zinc-blende CdS [F-43m], interstitial copper atom
functional: DD-RSH-CAM + a hydrogenic model with r2SCAN's band mass
remark: a lower state may be missing; less sure for a partly filled d or f shell; this method missed its lab check
(+/0) charge transition level above the VBM: 2.65 eV
(+/0) charge transition level below the CBM: 0.03 eV

diamond cubic Si, tin-nitrogen pair (Sn_{Si}–N_{Si}), in its lowest form at each charge
functional: HSE
(+/0) charge transition level above the VBM: 0.69 eV
pressure coefficient of ε(+1/0) − EV: 10 meV/GPa
pressure derivative of the (+1/0) level depth below the conduction-band minimum: -28 meV/GPa